Task: estimate the HSE06 on r2SCAN geometries result for an O atom (neighbours Ga at 1.82 Å (which has 4 O), Zn at 1.91 Å (4 O), In at 2.27 Å (6 O); 1.47 Å from the defect) at an O vacancy (charge +2; the missing O was bonded to 1 In and 2 Ga; nearest metals Ga at 1.9 Å, Ga at 2.2 Å, In at 2.3 Å, Zn at 2.8 Å and Zn at 2.9 Å) in a-InGaZnO₄ (remark: such values missed their lab check; a learned potential made the glass).
Answer: ¹⁷O quadrupolar coupling constant C_Q 4.56 MHz and electric-field-gradient (EFG) asymmetry η 0.46